Calculated properties

According to r²SCAN+rVV10, the band of the O-H stretch of weakly hydrogen-bonded OH bonded to Si (the lower in wavenumber of 2 such; one mode per cell) at the reacting site before the step O-SiMe3* + ZrCl4 → O-ZrCl3* + SiMe3Cl (earlier: SiMe3(NMe2) binds at O-H and loses NMe2 as HNMe2) on OH-terminated α-cristobalite SiO2(101) with 4.9 single Si-OH groups per nm² (1.6 nm² cell) (remark: such values missed their lab check in r2SCAN+rVV10; rough for a hydrogen-bonded group) has a 0→1 transition wavenumber (Morse oscillator estimate) of 3499 cm⁻¹. According to transition-state theory on r²SCAN+rVV10, the etch step (*NH)2(*O)Si(OH) + HF(g) + HF(g) → (*NH)(*O)SiF(OH) + *NH2 + HF(g) (HF breaking the Si-N back bond, with a second HF as the proton's relay) on a-Si2N2O (1.7 NH2 nm⁻², 3.4 OH nm⁻², 3.4 NH nm⁻²) (at the Si that starts bonded to O at 1.62, O at 1.66, N at 1.70 and N at 1.73 Å, whose 1.73 Å bond breaks, 1.18 nm² cell) (remark: this method missed its lab check on barriers; a higher saddle may lie on the way; its edge-sharing tetrahedra may be unusually reactive; one patch of a glass that a learned potential made; one site of one small amorphous model; the surface is metastable, as it has a lower form) has a base-10 logarithm of the first-order rate constant in s⁻¹ for reaction of the adsorbed reactant at 25 °C of -3.8, a base-10 logarithm of the first-order rate constant in s⁻¹ for reaction of the adsorbed reactant at 250 °C of 3.3 and a base-10 logarithm of the first-order rate constant in s⁻¹ for reaction of the adsorbed reactant at 600 °C of 7.2.